First-principles data

Within r2SCAN meta-GGA, Ac₄Tc₆O₁₉ in I23, #197 is found to have a first-neighbor distance r(Tc–O) of 1.97 Å and a first-neighbor distance r(Ac–O) of 2.58 Å.
Li₄Cu₃CrO₈ in R3̄m, #166 was studied in r²SCAN+U, where its first-neighbor distance r(Cr–O) equals 1.97 Å, its first-neighbor distance r(Cu–O) equals 2.00 Å and its first-neighbor distance r(Li–O) equals 2.10 Å.
Within r2SCAN meta-GGA, Mg2FeCuGa4 in Amm2 is found to have a first-neighbor distance r(Fe–Ga) of 2.48 Å, a first-neighbor distance r(Cu–Ga) of 2.51 Å, a first-neighbor distance r(Mg–Cu) of 2.72 Å and a first-neighbor distance r(Mg–Fe) of 2.73 Å.
La₂Ni₄Ge₃P in P4mm, #99 was studied in r2SCAN meta-GGA, where its first-neighbor distance r(Ni–P) equals 2.29 Å, its first-neighbor distance r(Ni–Ge) equals 2.35 Å, its first-neighbor distance r(La–Ni) equals 3.11 Å and its first-neighbor distance r(La–Ge) equals 3.20 Å.
BaCaCdBr₆ in P3̄1c, #163 was studied in r²SCAN+rVV10, where its first-neighbor distance r(Cd–Br) equals 2.78 Å, its first-neighbor distance r(Ca–Br) equals 2.88 Å and its first-neighbor distance r(Ba–Br) equals 3.21 Å.
IrAl6Si2 in P-62m was studied in r2SCAN meta-GGA, where its first-neighbor distance r(Al–Si) equals 2.51 Å and its first-neighbor distance r(Ir–Al) equals 2.53 Å.
Cr₂ZrS₄ in C2/m, #12 was studied in r2SCAN meta-GGA, where its first-neighbor distance r(Cr–S) equals 2.39 Å and its first-neighbor distance r(Zr–S) equals 2.57 Å.
Within r²SCAN+U, BaTb2Mn2O7 in C2/m is found to have a first-neighbor distance r(Mn–O) of 1.96 Å, a first-neighbor distance r(Tb–O) of 2.19 Å and a first-neighbor distance r(Ba–O) of 2.68 Å.